We ran r²SCAN on Y₂MgZn₆ (space group P-3m1) and found that its calculated band gap is 0.00 eV.

We ran r²SCAN on LaCuGe (space group P-6m2) and found that its interband ε2 (3 eV) is 11 and its interband ε2 (5 eV) is 9.8.